{"formula": "pristine W(110)", "case": "reaction Hf(NMe2)4 → C8H23HfN4* + H* (by C-H scission; Hf(NMe2)4 = tetrakis(dimethylamido)hafnium) at a full inhibitor layer of methanethiol (bound by MeSH → CH3S* + ½ H2; 8.1 per nm²), less one molecule per cell,, 1.48 nm² supercell", "xc": "r²SCAN+rVV10", "remark": "not checked against measurements; a product has no bond to the surface, and might desorb; the reference layer relaxed to a lower form", "ΔE, separated reactants → adsorbed products [eV]": 0.08}
{"formula": "reaction Sc(CH3C(O)CHC(CH2)O)(acac)2* → Sc(acac)2* + CH3C(O)CHC(CH2)O* on Al/Sc-terminated Al3Sc(111)", "case": "acac: acetylacetonate", "xc": "rev-vdW-DF2", "remark": "this method puts whole depositions too far uphill", "reaction energy for separately adsorbed reactants and products [eV]": 0.14}
{"formula": "dissociation of adsorbed TaCl5 into TaCl4* and Cl* on Si-terminated TaSi2(10-12)", "xc": "rev-vdW-DF2", "remark": "this method puts whole depositions too far uphill", "reaction energy for separately adsorbed reactants and products [eV]": -0.42}
{"formula": "cyclo[CCCH2CH2CHCHCH2CH](ads) + O(ads) → cyclo[CCCH2CH2CCHCH2CH](ads) + OH(ads) on Rh(211)", "xc": "r²SCAN+rVV10//rev-vdW-DF2", "remark": "not checked against measurements; the slab's lower magnetic state isn't used", "reaction energy for separately adsorbed reactants and products [eV]": 0.15}
{"formula": "2×1-reconstructed Si(001), otherwise H-terminated", "case": "reaction SiH2CH3* + H* → SiH2* + CH4(g) (elimination from an adsorbed fragment; the group's CH3 leaves with the other site's H) at the two atoms of one dimer (Ge-SiH2CH3 and Ge-H), 2.36 nm² surface cell", "xc": "RPBE//r²SCAN+rVV10", "remark": "not checked against measurements; the path's product lies well above the lowest", "reaction energy with products at infinite separation [eV]": 1.46, "reaction energy to the adsorbed products, before desorption [eV]": 1.54, "desorption energy E_des (gaseous product) [eV]": -0.08}
{"formula": "otherwise clean AlN(10-10)", "case": "reaction NH2* → NH* + H* (decomposition of an adsorbed fragment; the group's H moves to a surface N atom that is three or more bonds from its site, and its N atom bonds to a surface Al atom that is two bonds from its site) at two bonded surface atoms (Al-NH2 and N-H), 1.23 nm² cell", "xc": "ωB97M-V//r²SCAN+rVV10", "remark": "not checked against measurements; the initial surface has a lower form", "energy of reaction [eV]": 0.50}
{"formula": "the reaction Ru(Me-amd)2(CO)2* + H* → Ru(Me-amd)(CO)2* + HMe-amd* on Ru(10-15)", "case": "HMe-amd: N,N'-dimethylacetamidine, Me-amd: N,N'-dimethylacetamidinate", "xc": "rev-vdW-DF2", "remark": "this method puts whole depositions too far uphill", "reaction energy for separately adsorbed reactants and products [eV]": -1.15}
{"formula": "otherwise clean Ge(001)-2x1 strained in plane by −1.5%", "case": "reaction H* + H* → H2(g) (recombinative desorption) at neighbouring atoms of two dimers in one row (Ge-H and Ge-H), 2.48 nm² surface cell", "xc": "HSE06-D3(BJ)//r²SCAN+rVV10", "remark": "not checked against measurements", "reaction energy with products at infinite separation [eV]": 0.93, "reaction energy to the adsorbed products, before desorption [eV]": 0.83, "desorption energy E_des (gaseous product) [eV]": 0.10}